* ScGe₂SbTe₅ [P3m1], Bi_Sc, 1 in 4: rev-vdW-DF2 a-axis lattice constant 4.241 Å, doped-site bond distance d_avg, averaged over the 6 nearest neighbours 3.130 Å, relative change in volume per atom 1.654 %
* Ga2AlN3 [Imm2], (010) surface, 14.2 Å film: HSE06@PBE ionization potential (IP) 6.79 eV